Computed values

compound & symmetry & theory & remark & result \\
\hline
triclinic BrH2IO2 & P-1 & r²SCAN+D4 & - & wavenumber of the strongest IR band 3409 cm⁻¹; band strength A of the most intense infrared absorption 2618 km/mol per formula unit; total integrated infrared absorption intensity per unit volume 37.38 km/mol per Å³; frequency of the highest optical mode at q = 0 neglecting LO–TO splitting 3567 cm⁻¹ \\
hexagonal ClHMgO & P63mc & r²SCAN+rVV10 & - & wavenumber of the strongest IR band 730 cm⁻¹; band strength A of the most intense infrared absorption 497 km/mol per formula unit; total integrated infrared absorption intensity per unit volume 33.65 km/mol per Å³; frequency of the highest optical mode at q = 0 neglecting LO–TO splitting 3719 cm⁻¹ \\
NOCl2 & P21 & r²SCAN+D4 & - & wavenumber of the strongest IR band 2044 cm⁻¹; band strength A of the most intense infrared absorption 359 km/mol per formula unit; total integrated infrared absorption intensity per unit volume 21.82 km/mol per Å³; fraction of the total IR intensity in the strongest line 19 %; frequency of the highest optical mode at q = 0 neglecting LO–TO splitting 2044 cm⁻¹ \\
tetragonal Ac2INO5 & P4bm & r²SCAN+rVV10 & with a line 84% as strong at 1260 cm⁻¹ & wavenumber of the strongest IR band 1545 cm⁻¹ \\
rhombohedral Al3CrO6 & R-3c & PBEsol+U & - & wavenumber of the strongest IR band 552 cm⁻¹; band strength A of the most intense infrared absorption 2190 km/mol per formula unit; total integrated infrared absorption intensity per unit volume 94.76 km/mol per Å³; fraction of the total IR intensity in the strongest line 26 %; frequency of the highest optical mode at q = 0 neglecting LO–TO splitting 764 cm⁻¹ \\
MnF3 & C2221 & PBE+U & - & wavenumber of the strongest IR band 506 cm⁻¹; band strength A of the most intense infrared absorption 420 km/mol per formula unit; total integrated infrared absorption intensity per unit volume 30.16 km/mol per Å³; fraction of the total IR intensity in the strongest line 28 %; frequency of the highest optical mode at q = 0 neglecting LO–TO splitting 526 cm⁻¹ \\
tetragonal Ba2Br6Ra & I4/mmm & r²SCAN+rVV10 & - & wavenumber of the strongest IR band 97 cm⁻¹; band strength A of the most intense infrared absorption 499 km/mol per formula unit; total integrated infrared absorption intensity per unit volume 2.18 km/mol per Å³; fraction of the total IR intensity in the strongest line 66 %; frequency of the highest optical mode at q = 0 neglecting LO–TO splitting 134 cm⁻¹ \\
monoclinic AuRbS3 & C2/c & r²SCAN+rVV10 & - & wavenumber of the strongest IR band 409 cm⁻¹; band strength A of the most intense infrared absorption 66 km/mol per formula unit; total integrated infrared absorption intensity per unit volume 1.61 km/mol per Å³; fraction of the total IR intensity in the strongest line 31 %; frequency of the highest optical mode at q = 0 neglecting LO–TO splitting 426 cm⁻¹ \\